Calculated properties

| compound | space group | theory | largest site-resolved magnetic moment [μ_B] | magnetic polarization J [T] | absolute DOS spin polarization at EF [%] | energetic preference for ferromagnetism over the lowest-lying alternative ordering [meV per magnetic atom] |
|---|---|---|---|---|---|---|
| C15 HfCo2 | Fd-3m | DFT (r2SCAN) | 1.34 | 0.58 | 10 | 71 |